| Formula | Case | Method | Remark | Result |
|---|---|---|---|---|
| amorphous Ga-Zn mixed oxide with a molar Ga-to-Zn ratio of 1:1 | O atom (bonded to 2 Ga and 1 Zn; 3.02 Å from the defect) at interstitial H (charge -1; as a hydroxyl; nearest metals Zn at 2.4 Å, Ga at 2.5 Å, Ga at 2.6 Å, Zn at 2.6 Å and Ga at 2.9 Å) | LAK on r²SCAN geometries | such values missed their lab check; a learned potential made the glass; metals trap two of the electrons | ¹⁷O QCC (C_Q) 4.31 MHz |
| amorphous Ga-Zn mixed oxide with a molar Ga-to-Zn ratio of 5:1 | O atom (bonded to 3 Ga; 2.38 Å from the defect) at interstitial H (charge +1; as a hydroxyl; nearest metals Ga at 2.4 Å, Ga at 2.4 Å, Ga at 2.5 Å, Ga at 2.9 Å and Zn at 3.1 Å) | r2SCAN meta-GGA | such values missed their lab check; a learned potential made the glass | ¹⁷O QCC (C_Q) 6.44 MHz; EFG tensor asymmetry 0.20 |
| amorphous In-Ga mixed oxide with a molar In-to-Ga ratio of 1:5 | O atom (bonded to 2 In and 1 Ga; 3.63 Å from the defect) at an O vacancy (charge 0; the missing O was bonded to 1 In and 2 Ga; nearest metals Ga at 1.3 Å, Ga at 1.8 Å, In at 2.4 Å, Ga at 3.3 Å and Ga at 3.6 Å) | LAK on r²SCAN geometries | such values missed their lab check; a learned potential made the glass | ¹⁷O QCC (C_Q) 6.02 MHz |
| amorphous 1:4:1 indium-gallium-zinc oxide | O atom (bonded to 1 In and 3 Ga; 3.44 Å from the defect) at interstitial H (charge +1; as a hydroxyl; nearest metals Ga at 2.3 Å, Zn at 2.3 Å, Ga at 2.4 Å, Ga at 2.5 Å and In at 2.8 Å) | HSE06 on r²SCAN geometries | such values missed their lab check; a learned potential made the glass | ¹⁷O QCC (C_Q) 3.77 MHz |
| amorphous 2:3:1 indium-gallium-zinc oxide | O atom (bonded to 2 In and 1 Ga; 2.82 Å from the defect) at an O vacancy (charge 0; the missing O was bonded to 1 In and 2 Ga; nearest metals Ga at 1.6 Å, In at 1.7 Å, Ga at 2.2 Å, Zn at 2.9 Å and In at 3.1 Å) | HSE06 on r²SCAN geometries | such values missed their lab check; a learned potential made the glass | ¹⁷O QCC (C_Q) 6.09 MHz |
| amorphous Ga-Zn mixed oxide with a molar Ga-to-Zn ratio of 1:5 | O atom (bonded to 4 Zn; 3.26 Å from the defect) at interstitial H (charge -1; as H on metal; nearest metals Zn at 1.6 Å, Zn at 1.7 Å, Zn at 2.5 Å, Zn at 3.0 Å and Ga at 3.0 Å) | LAK on r²SCAN geometries | such values missed their lab check; a learned potential made the glass; usually not the lowest form at this charge; includes a lasting rearrangement of the glass; the sign means little, as η is near 1 | ¹⁷O QCC (C_Q) 1.91 MHz |
| amorphous Ga-Zn mixed oxide with a molar Ga-to-Zn ratio of 1:2 | O atom (bonded to 3 Zn; 3.21 Å from the defect) at interstitial H (charge -1; as H on metal; nearest metals Zn at 1.6 Å, Ga at 2.9 Å, Zn at 3.0 Å, Zn at 3.2 Å and Ga at 3.4 Å) | r2SCAN meta-GGA | such values missed their lab check; a learned potential made the glass; usually not the lowest form at this charge | ¹⁷O QCC (C_Q) 4.81 MHz; EFG tensor asymmetry 0.19 |
| amorphous In-Ga mixed oxide with a molar In-to-Ga ratio of 2:1 | O atom (bonded to 3 In and 1 Ga; 2.97 Å from the defect) at interstitial H (charge +1; as a hydroxyl; nearest metals In at 2.5 Å, In at 2.7 Å, Ga at 2.7 Å, In at 2.7 Å and In at 2.9 Å) | LAK on r²SCAN geometries | such values missed their lab check; a learned potential made the glass | ¹⁷O QCC (C_Q) -1.91 MHz |